Computed values

* 4H-silicon carbide, magnesium-for-silicon substitution neighboring a carbon interstitial, most stable geometry for each charge state: r2SCAN (remark: not checked against measurements) lowest principal value of the defect elastic dipole, q = -1, Fermi energy at the valence-band maximum (expansion positive) 14.3 eV, middle eigenvalue of the elastic dipole tensor, charge state -1, E_F at the valence band maximum (positive for lattice expansion) 22.6 eV, maximum eigenvalue of the elastic dipole tensor P_ij for q = -1 and E_F = E_VBM (positive = expansive) 38.6 eV